Simulation summary

Within optB88-vdW//rev-vdW-DF2, the reaction H2* → 2 H* on Ru(0001) precovered with 1.3 dmbd per nm² (1.59 nm² cell, dmbd: 2,3-dimethylbutadiene) (remark: the same calculation in rev-vdW-DF2 missed its lab check on clean surfaces' barriers; the clean surface's cell may differ in width) is found to have an energy of the transition state less that on the clean surface, both relative to the gas of 0.10 eV.